## clean Si(111)-2×2 with adatoms, band of the Si-Si stretch of SiH2 bonded to Cl and Si (mixed with the motion of the slab's own bonds; one mode per cell) at the reacting site after the step SiH2Cl2(g) → SiH2Cl* + Cl* (at an adatom and the nearest rest atom (bare Si and bare Si)), 1.5 nm² cell
DFT (PBEsol) results
remark: not checked against measurements; the product may have lower forms
IR intensity per cell with the field normal to the surface: 0.2 km/mol

## amorphous SiO2 surface with 4.1 OH groups per nm², band of the bend of OH bonded to Si (mixed with the Si-O stretch of OH bonded to Si; motion of the slab's own bonds; the 3rd highest in wavenumber of 3 such; one mode per cell) at the reacting site before the step O-H* + O-SiMe2(NMe2)* → (O)2SiMe2* + HNMe2 (earlier: SiMe2(NMe2)2 binds at O-H and loses NMe2 as HNMe2), 1.5 nm² cell
DFT (PBEsol) results
remark: not checked against measurements; one small patch, and a learned potential made the glass; rough, from few k-points
IIR per cell (in-plane, x + y): 7.3 km/mol

## hydroxylated monoclinic HfO2(001) (bridging OH density 7.6 nm⁻²), band of the bend of OH bonded to three Hf (mixed with the bend of OH bonded to two Hf; antisymmetric Hf-O stretch of O bonded to three Hf; the lower in wavenumber of 2 such; one mode per cell) at the reacting site after the step O-H* + HfCl4 → O-HfCl3* + HCl, 1.1 nm² cell
rev-vdW-DF2 results
remark: not checked against measurements; the product may have lower forms; less sure, as it couples to atoms that were held
IR intensity per cell with the field normal to the surface: 0.0 km/mol

## Ge(100)-(2×1), with one OH and one H on each dimer, and every OH on the same side of the row, band of the symmetric C-H stretch of CH3 bonded to N (mixed with the C-H stretch of CH2 bonded to C and N; 3 modes per cell) at the reacting site after the step O-H* + Hf(NEtMe)4 → O-Hf(NEtMe)3* + HNEtMe, 1.3 nm² cell
rev-vdW-DF2 results
remark: not checked against measurements; the product may have lower forms
IR intensity per cell with the field normal to the surface: 120 km/mol

## hydroxylated MgO(111), with 13.1 bridging OH per nm², band of the Mg-O stretch of OH bonded to three Mg (2 modes per cell) at the reacting site after the step O-H* + MoO2Cl2 → O-MoO2Cl* + HCl, 0.9 nm² cell
DFT (PBEsol) results
remark: not checked against measurements; the product may have lower forms; less sure, as it couples to atoms that were held
IR intensity per cell with the field normal to the surface: 0.4 km/mol

## bare AlN(10-10), band of the skeletal bend at Al bonded to four N (mixed with the rock of CH3 bonded to Al and Si; symmetric Si-C stretch of CH3 bonded to Si; the higher in wavenumber of 2 such; one mode per cell) at the reacting site after the step SiMe3(NMe2) → SiMe3* + NMe2*, 0.9 nm² cell
rev-vdW-DF2 results
remark: not checked against measurements; the product may have lower forms; less sure, as it couples to atoms that were held
IR intensity per cell with the field normal to the surface: 0.1 km/mol

## hydroxylated α-Al2O3(0001), with 15.3 bridging OH per nm², band of the bend of CH bonded to two C (mixed with the bend of CH bonded to two C and Hf; the 7th highest in wavenumber of 7 such; 2 modes per cell) at the reacting site after the step O-H* + Hf(MeCp)2Me(OMe) → O-Hf(MeCp)2(OMe)* + CH4, 1.4 nm² cell
DFT (PBEsol) results
remark: not checked against measurements; the product may have lower forms; rough, from few k-points
IIR per cell (in-plane, x + y): 92 km/mol

## β-Si3N4(0001) with 6.0 NH2 and 6.0 NH per nm², band of the bend of NH bonded to two Si (one mode per cell) at the reacting site before the step N-H* + SiH3(NiPr2) → N-SiH3* + HNiPr2, 1.5 nm² cell
DFT (PBEsol) results
remark: not checked against measurements; rough, from few k-points
IIR per cell (in-plane, x + y): 200 km/mol